compound, space group, case, theory, remark, DFT-RPBE adsorption energy E_ads of N [eV]
Y5SiTe4, "C2/m, #12", (3 1 -2) surface, RPBE, -, -0.88
Ca4AuZn3, "P4/mmm, #123", -, RPBE, relaxed again to a volume 8% larger than its try's, -0.52
FeAlSi, "I4mm, #107", (1 1 0) surface, RPBE, -, 0.14
Ho5GaS4, "I4/m, #87", (3 1 0) surface, RPBE, -, -0.27
Y4AlSe3, "I4/mmm, #139", -, RPBE, −0.61 eV on another face, -0.85
ScCoAl, "Amm2, #38", (1 0 0) surface, RPBE, -, -1.19
antiperovskite Co3ZnC, -, (1 0 0) surface, RPBE, -, -0.21
Zr4SiC2, "P63/mmc, #194", (0001) surface, RPBE, -, -2.55